DFT results

With revTPSS, we obtain for rhombohedral Hf3N2 (R-3c) (remark: doubtful: it includes the strain energy of another functional's geometry) a ΔHf of -1.53 eV/atom.

With BEEF-vdW, we obtain for Cs2KCrBrCl5 (I4mm) a calculated electronic band gap of 1.72 eV.

With AM05, we obtain for tetragonal Rb2SI4 (I4/mmm) a K0 of 6 GPa.

Calculations on orthorhombic zirconium trisulfide (ZrS3) (Cmcm) (+1.5% [001] uniaxial strain) with EV93 yield an electron effective mass m* of 0.85 m_0.